Calculations on Mg incorporated on the Al sublattice (Mg(Al)) in GaAlF6 [No. 148] with DD-RSH-CAM (remark: further charges may be stable) yield a (0/1+) thermodynamic transition level above the valence band edge of 3.21 eV, a (0/1+) thermodynamic transition level below the conduction band edge of 10.44 eV, a (1−/0) thermodynamic transition level above the valence band edge of 4.76 eV and a (1−/0) thermodynamic transition level below the conduction band edge of 8.89 eV.

Calculations on O incorporated on the P sublattice (O(P)) in CdGa4P4S [No. 160] (3a position with (x, y, z) = (0, 0, 0.05)) with r2SCAN with HSE06 band edges yield a (0/1+) thermodynamic transition level above the valence band edge of 1.28 eV, a (0/1+) thermodynamic transition level below the conduction band edge of 1.08 eV, a (1−/0) thermodynamic transition level above the valence band edge of 1.30 eV and a (1−/0) thermodynamic transition level below the conduction band edge of 1.06 eV.

With HSE, we obtain for a native Bi interstitial (Bi(i)) in rhombohedral bismuth telluride a (1+/3+) thermodynamic transition level above the valence band edge of 0.77 eV and a (1+/3+) thermodynamic transition level below the conduction band edge of 0.10 eV.

With DD-RSH-CAM, we obtain for a vacancy on the Zn sublattice (V(Zn)) in ZnGeAsP [No. 9] a (0/2+) thermodynamic transition level above the valence band edge of 0.21 eV, a (0/2+) thermodynamic transition level below the conduction band edge of 1.47 eV, a (2−/0) thermodynamic transition level above the valence band edge of 0.29 eV and a (2−/0) thermodynamic transition level below the conduction band edge of 1.39 eV.